U3O8 (Cmmm), started as C222 by hybrid DFT (HSE06) → highest spin magnetic moment among all atomic sites 0.837 μ_B
strontium ruthenium iron oxide (SrRuFeO6) (P-31c, #163), ε_biax = -4.5% in the (0001) plane by mBJ → highest spin magnetic moment among all atomic sites 2.165 μ_B
C14H10Cl4FeO2S7 (P-1, #2) by rVV10 → highest spin magnetic moment among all atomic sites 3.694 μ_B
cesium iron selenide (Cs3FeSe4) (I4/mmm, #139) by DFT (r2SCAN) (remark: not the ground state; doubtful: the cell isn't fully relaxed) → highest spin magnetic moment among all atomic sites 3.162 μ_B
OsS2Br12 (C2/m) by HISS → highest spin magnetic moment among all atomic sites 1.548 μ_B
Mn3HgS2Te2 (R3m, #160) by hybrid DFT (HSE06) → highest spin magnetic moment among all atomic sites 4.540 μ_B
copper aluminum fluoride (CuAlF6) (P-3, #147) by WC (remark: doubtful) → highest spin magnetic moment among all atomic sites 0.910 μ_B
CdCrO6I (P-31m, #162) by DFT (r2SCAN) → highest spin magnetic moment among all atomic sites 1.800 μ_B